Calculated properties

formula	case	theory	remark	log10 of the net rate per site in s⁻¹ at 150 °C, ignoring competing reactions	log10 of the net rate per site in s⁻¹ at 250 °C, ignoring competing reactions	log10 of the net rate per site in s⁻¹ at 350 °C, ignoring competing reactions
a-HfO2 slab with 6.7 surface OH per nm²	reaction O-H* + HfCp(NMe2)3 → O-Hf(C5H5)(NMe2)2* + HNMe2 (HfCp(NMe2)3 = (cyclopentadienyl)tris(dimethylamido)hafnium) at a full inhibitor layer of ethanol (bound by EtOH + OH* → C2H5O* + H2O; 5.9 per nm²), less one molecule per cell,, cell footprint 1.19 nm², gas pressure set to 10 Pa	transition-state theory on optB88-vdW//r2SCAN+rVV10	not checked against measurements; one patch of a glass that a learned potential made; with estimated vibrations	-23.1	-20.1	-18.1